DFT results

crystal	symmetry	system	functional	result	experiment
Nb4Si3GeTe4	I-42m	-	optB88-vdW	formation energy -0.42 eV atom⁻¹	-
In2AgBaGe	Imm2	at the lattice parameters of BaMgIn2Ge	HSE06	computed VBM–CBM gap 0.00 eV	-
MgS	R3m	-	EV93	average ε∞ 3.680; zero-frequency electronic refractive index (directional average) 1.919; birefringence (ne − no) 0.013	MgS (B1, Fm-3m): refractive index = 2.271 (at 589 nm); MgS (rock-salt, Fm-3m): electronic permittivity = 5.11
Ag2HgPbS2TeSe	P1	-	PBEsol	electronic density of states near the Fermi level (within about 0.2 eV) 0.267 states/eV per atom	-